Computed values

An N atom (in a molecule with no bond to the surface; bonded to 2 C and Hf; one of 4 alike) of intact adsorbed Hf(NEtMe)4 on amorphous SiO₂ with a surface Si-CH₃ density of 4.1 nm⁻² (coverage 0.69 × 10¹⁴ cm⁻²) was studied in r²SCAN ΔSCF on r²SCAN+rVV10 geometries (remark: not checked against measurements; one small patch, and a learned potential made the glass), where its initial-state term ΔE_init of the N 1s binding-energy shift from N with 2 C and one Hf as nearest neighbours in Hf(NEtMe)4 vapour equals -0.16 eV.
Within HSE, a S dopant on an O site in monoclinic zirconium oxide (charge state +3, total spin 1/2, O site with CN = 3 (avg. O–Zr 2.09 Å), point group ≈ C1) (remark: this charge is never the stable one) is found to have a N↑ − N↓ summed over all O atoms of 0.43 electrons, a N↑ − N↓ summed over all S atoms of 0.54 electrons and a N↑ − N↓ summed over all Zr atoms of 0.03 electrons.
Within ωB97X-D3(BJ), the gas-phase ligand exchange Nb((CH3)3CN)(N(CH3)2)3 + BCl3 → Nb((CH3)3CN)(N(CH3)2)2Cl + BCl2N(CH3)2 is found to have a r_Nb–Cl (new bond in product 1) of 2.36 Å, a Mayer bond order (MBO) of the newly formed Nb–Cl bond in the first product of 0.91, a Hirshfeld partial charge on the Nb atom of the first product of 0.74 e, a newly formed B–N bond distance in product 2 of 1.39 Å, a MBO(B–N) for the new bond in the second product of 1.48 and a Hirshfeld atomic charge of B in the second reaction product of 0.16 e.
Within GGA-PBEsol, perfect body-centred cubic Mo (tension normal to (332) at 0 K, lateral lattice fixed, no shear, smallest cell so no slip is possible, tensile stress positive) is found to have a normal stress σ_n (ε = 0%) of -0.2 GPa, a normal stress σ_n (ε = 3%) of 11.3 GPa, a normal stress σ_n (ε = 6%) of 20.3 GPa, a normal stress σ_n (ε = 9%) of 26.9 GPa, a normal stress σ_n (ε = 12%) of 32.3 GPa and a normal stress σ_n (ε = 15%) of 36.5 GPa.
Within harmonic transition-state theory on rev-vdW-DF2, Al(CH₃)F₂* → Al(CH₃)F* + F* on the Al-terminated NiAl(100) surface (remark: this method missed its lab check on barriers) is found to have a log10 of the forward rate coefficient in s⁻¹ at 200 °C of 8.7, a log10 of the forward rate coefficient in s⁻¹ at 300 °C of 9.4, a log10 of the forward rate coefficient in s⁻¹ at 400 °C of 10.0, a log10 of the reverse reaction rate per site in s⁻¹ at unit coverages and 300 °C of 9.7 and a reactive sticking coefficient at 300 °C (log10) of 0.0.
the post-reactive complex for Rh(C₂H₅)₂Cl + Zn(C₂H₅)₂ → Rh(C₂H₅)₃ + Zn(C₂H₅)Cl (ligand exchange, gas phase) (in the singlet electronic state) was studied in PW6B95-D3(BJ)//ωB97X-D3(BJ) (remark: not checked against measurements), where its enthalpy relative to the separated reactants at 298 K equals -148.0 kJ mol⁻¹.
trimolybdenum silicide (Mo₃Si) [Pm3̄n, no. 223] (Cr₃Si prototype, fully relaxed shear in the (001)[010] slip system) was studied in r²SCAN (remark: not checked against measurements; in r2SCAN an instability sets in before the peak), where its engineering shear strain γ at the ideal shear strength equals 35 %.
one Br atom on a suspended h-BN monolayer with a B-centred tetravacancy (the B and its three nearest neighbours removed) was studied in r²SCAN+rVV10 (remark: barely checked against measurements), where its E_ads at the preferred site (vs. isolated atom, > 0 if bound) equals 1.77 eV, its formation energy at the deepest site with ½ Br₂ as reference equals -0.62 eV and its deepest-site energy with respect to the adsorbed atom on the undefected layer equals -1.25 eV.
A La dopant on a Mg site in magnesium monoxide (MgO) (defect charge of +1) was studied in HSE06 (partly with r²SCAN force constants) + T-matrix (remark: not checked against measurements; the defect's scattering is probably a little low; a charged defect's resonance can depend on the cell's size), where its lowest resonance frequency of phonon scattering from scattering phase shifts, sharp and broad resonances alike equals 3.8 THz.
Within rev-vdW-DF2, the band of the S-H stretch of weakly hydrogen-bonded SH bonded to Ge (3 modes per cell) on Ge(100)-(2×1) surface made up of H–Ge–Ge–SH dimers with all SH groups on one side of the row (lateral cell size 1.3 nm²) is found to have an average length of the bonds undergoing the stretching vibration of 1.363 Å.
Within rev-vdW-DF2, the Mo-on-W substitutional defect in suspended monolayer 2H-WSe₂ subjected to 4% equibiaxial tension (remark: not checked against measurements) is found to have an E_f(q=0), references bcc Mo and bcc W of -0.40 eV.
Within harmonic transition-state theory on r²SCAN+rVV10//rev-vdW-DF2, the CH₂CC–H bond-breaking step CH₃CC* → CH₂CC* + H* on Al-terminated D023-ZrAl₃(110) (remark: the same calculation in rev-vdW-DF2 missed its lab check on barriers) is found to have a log10 of the forward rate coefficient in s⁻¹ at 200 °C of 2.1, a log10 of the forward rate coefficient in s⁻¹ at 300 °C of 3.9, a log10 of the forward rate coefficient in s⁻¹ at 400 °C of 5.2 and a log10 of the reverse reaction rate per site in s⁻¹ at unit coverages and 300 °C of 3.6.
Within r²SCAN, a Zn atom (with a share of the trapped electrons; neighbours O at 1.97, 2.00 and 2.10 Å; nearest metal In at 2.54 Å; 1.42 Å from the defect) at an O vacancy (charge 0; the missing O was bonded to 2 In, 1 Ga and 1 Zn; nearest metals Zn at 1.4 Å, In at 1.8 Å, In at 2.3 Å, Ga at 2.7 Å and Ga at 3.8 Å) in In-Ga-Zn oxide (amorphous, 2:3:1 metal atomic ratio) (remark: a learned potential made the glass) is found to have an increase in s-electron count within the atomic sphere relative to the same atom without the defect of 0.08.
Within HSE06 on r²SCAN geometries, an In atom (bonded to 5 O; 2.83 Å from the defect) at interstitial H (charge +1; as a hydroxyl; nearest metals In at 2.6 Å, In at 2.6 Å, In at 2.6 Å, Ga at 2.7 Å and In at 2.8 Å) in In-Ga-Zn oxide (amorphous, 3:1:1 metal atomic ratio) (remark: such values missed their lab check, which had only other elements; a learned potential made the glass; includes a lasting rearrangement of the glass) is found to have a quadrupole coupling constant C_Q of ¹¹⁵In of -267 MHz.
Within RPBE, Te transport along the Σ11 (113)/[11̄0] symmetric tilt grain boundary in face-centred cubic Rh (remark: the same calculation in r2SCAN missed its lab check) is found to have an energy of substitutional Te above the most favourable Te configuration there of 0.00 eV and a substitutional tellurium–rhodium vacancy pair energy relative to the most stable tellurium state there of 0.86 eV.
The band of the antisymmetric deformation of CH3 bonded to N (the higher in wavenumber of 2 such; 2 modes per cell) at the reacting site after the step SiMe3(NMe2) → SiMe3* + NMe2* on pristine W(110) (lateral cell size 1.1 nm²) was studied in GGA-PBEsol (remark: not checked against measurements; the product may have lower forms), where its IR intensity per cell with the field normal to the surface equals 3.3 km/mol.
Within r²SCAN, an O atom (bonded to 2 In, 1 Ga and 1 Zn at 1.83 to 2.42 Å) in In-Ga-Zn oxide (amorphous, 2:1:3 metal atomic ratio) (melt-quench model no. 7, without defects) (remark: such values missed their lab check; a learned potential made the glass) is found to have a C_Q(¹⁷O) of -2.58 MHz and an electric-field-gradient (EFG) asymmetry η of 0.30.
One Cl2 molecule in TiSi₂O₆ (amorphous) was studied in r²SCAN+rVV10 (remark: not checked against measurements; a learned potential made the glass; for the intact gas, which may also react with the glass; in some cells counted from a lower form of the glass), where its solution energy at the most stable site (relative to the free gas, negative if bound, median of 5 cells) equals -0.57 eV and its solution energy E_sol including ZPE at the lowest-energy site (vs. the free gas, negative = bound, median of 5 cells) equals -0.54 eV.
Within PBEsol on r²SCAN+rVV10 geometries, a short-circuit capacitor model of (001) ZrO₂ in the monoclinic P21/c structure, contacted on both sides by TaN(111) with Ta termination (8 cation planes thick, clamped to the polar phase's lattice, twofold axis a along the polar phase's long axis, rock-salt TaN strained to fit the film, abrupt single-domain model) (remark: the same calculation in HSE06 missed its lab check; a band edge may be pinned at the Fermi level) is found to have an electron barrier height averaged over both interfaces of 0.21 eV and a hole barrier height averaged over both interfaces of 3.44 eV.
Within HSE, an As vacancy defect paired with a Se dopant on an As site in gallium monoarsenide (GaAs) (in the energetically most favorable arrangement on its migration route) (remark: a rival form or path lies close; the same calculation in r2SCAN missed its lab check) is found to have a relaxation volume of the defect with charge -2, electron chemical potential at the VBM of -6.0 Å^3 and a relaxation volume for q = -2, E_F at the CBM of -43.5 Å^3.
The recoil ejection of F from the surface of reconstructed, initially unterminated m-HfO₂(001) with 2 F substituting for each O (0.9 per nm²) (T = 0 K, cell area A = 1.06 nm², E_recoil = 8.717 eV, outward and ⊥ surface, outermost F bound to 2 substrate Hf atoms, single trajectory) was studied in r²SCAN molecular dynamics (remark: the fragment may still share charge with the slab where its flight was stopped), where its elevation of F relative to its starting height at an elapsed time of 5.85 fs equals 0.54 Å, its elevation of F relative to its starting height at an elapsed time of 12.29 fs equals 1.07 Å, its elevation of F relative to its starting height at an elapsed time of 18.37 fs equals 1.51 Å, its elevation of F relative to its starting height at an elapsed time of 26.67 fs equals 2.04 Å, its elevation of F relative to its starting height at an elapsed time of 36.1 fs equals 2.56 Å and its elevation of F relative to its starting height at an elapsed time of 46.57 fs equals 3.08 Å.
Within HSE, C on Si's site near the interface of SiO2 on Si(001) (model 3) (1.4 Å from interface 2 in a-SiO₂, coordinated by 4 O) (remark: one site in one model) is found to have a net spin magnetic moment in charge state -1 of 1 μ_B, a distance from the C atom to its nearest bonded neighbor, O, in the -1 charge state of 1.332 Å, an intrinsic atomic orbital (IAO) partial charge of C in charge state -1 of 0.08 e and a maximum Hirshfeld spin moment on a single atom (C), charge state -1 of 0.52 μ_B.
The reaction Cu* + 2 Cl* + 2 CNCH3(g) → Cu vacancy + CuCl2(CNCH3)2(g) at a top Cu atom (originally bonded to 4 Cl) on CuCl2(001) (1.67 nm² cell) was studied in RPBE//r²SCAN+rVV10 (remark: not checked against measurements; a lower magnetic state may exist; its electronic state is in doubt), where its total reaction energy per atom removed equals -0.21 eV.
Within LDA on r²SCAN+rVV10 geometries, the (010) 180° DW in polar Pca21-phase Zr₀.₉₁₁Si₀.₀₈₉O₂ (tetragonal component switched, polar layers matched across the boundary, locally orthorhombic Pbca, one sample of random alloy disorder on 168 sites) (remark: not checked against measurements; a lower form on the path isn't counted) is found to have a γ_DW of 8 mJ/m².
Within HSE06-D3(BJ)//r²SCAN+rVV10, the etch step (*Sb)2(*SbBr)GaBr → the surface without it + GaBr(g) (GaBr leaving; once the site has reacted with 1 Br2) on bare GaSb(110) (1.58 nm² cell) (remark: not checked against measurements) is found to have a net reaction energy after product desorption of 2.31 eV and a ΔE_des of the gaseous product of 1.20 eV.
An O atom (neighbours Zn at 1.94 Å (which has 4 O), Zn at 1.96 Å (3 O), Zn at 1.99 Å (4 O), Zn at 1.99 Å (4 O); 2.91 Å from the defect) at an O vacancy holding one H (charge 0; as H on metal; the missing O was bonded to 4 Zn; nearest metals Zn at 2.0 Å, Zn at 2.0 Å, Zn at 2.1 Å, Zn at 2.3 Å and Zn at 3.5 Å) in amorphous Ga-Zn-O with Ga:Zn = 1:5 was studied in HSE06 on r²SCAN geometries (remark: not checked against measurements; a learned potential made the glass; it may ionize in a larger cell; this form is never the stable one in HSE06), where its ¹⁷O isotropic hyperfine coupling constant equals -55.5 MHz, its ¹⁷O hyperfine coupling A_xx (smallest-magnitude principal value) equals -49.4 MHz, its oxygen-17 principal hyperfine parameter A of intermediate magnitude equals -49.7 MHz and its ¹⁷O hyperfine principal value (largest in magnitude) equals -67.4 MHz.
Within r²SCAN+rVV10, the reaction NH3 → NH2* + H* (dissociative adsorption) on clean RuO₂(110) (1.18 nm² slab cell) (remark: r2SCAN+rVV10's magnetism here may be an artefact) is found to have a d(H–N) at the TS (bond cleaved) of 1.45 Å and a minimum possible magnitude of the imaginary frequency at the saddle point of 537 cm^-1.
A substitutional S impurity in elemental silicon (Si) (charge +1, spin 1/2, about Td symmetry, nucleus: Si with 4 Si at 2.34 to 2.37 Å, 2.34 Å from the atom with the most spin, mean of 12 alike) was studied in DD-PBE0 on HSE06 geometries, where its N↑ − N↓ in the atom's Voronoi cell equals 0.009 electrons.
CH₂CHCHC(ads) → CHCHCHC(ads) + H(ads) on tetragonal MoSi₂(110) (Mo/Si termination) was studied in r²SCAN+rVV10//rev-vdW-DF2 (remark: not checked against measurements), where its ΔE_rxn (species adsorbed separately) equals 0.14 eV.
Within HSE06 on r²SCAN geometries, an O atom (bonded to 1 In and 3 Ga; to 3 Ga without the defect; 3.41 Å from the defect) at an O vacancy (charge +2; the missing O was bonded to 2 In and 2 Ga; nearest metals Ga at 1.7 Å, Ga at 2.2 Å, In at 2.5 Å, In at 2.9 Å and Ga at 3.1 Å) in amorphous In-Ga-O with In:Ga = 1:5 (remark: such values missed their lab check; a learned potential made the glass; includes a lasting rearrangement of the glass) is found to have a C_Q(¹⁷O) of 3.14 MHz.
A C atom (in C8H8O2Ru; bonded to H, 2 C and Ru; C-C 1.41 to 1.45 Å, C-Ru 2.19 Å; one of 2 alike) of the adsorbed product of the step Ru(chd)(CO)3 → Ru(chd)(CO)2* + CO (chd = 1,3-cyclohexadiene) on hydroxylated α-Al₂O₃(0001) (15.3 bridging OH/nm²) (coverage 0.73 × 10¹⁴ cm⁻²) was studied in HSE06 ΔSCF on r²SCAN+rVV10 geometries (remark: not checked against measurements; the product may have lower forms), where its core-level C 1s binding-energy shift (relative to C bonded to H, 2 C and Ru in gaseous Ru(chd)(CO)3, C-C 1.43 to 1.51 Å, C-Ru 2.22 Å) equals -0.82 eV.
An ordered monolayer of the amine C12H27N (R-NH2 → RNH2*, R = dodecyl) on bare w-ZnO(101̄0) (4.47 molecules per square nanometre, with 3 in the computational cell) was studied in BEEF-vdW on rev-vdW-DF2 geometries (remark: not checked against measurements), where its monolayer formation energy per molecule from the uncoated substrate and the vapor (negative values favorable) equals -1.69 eV.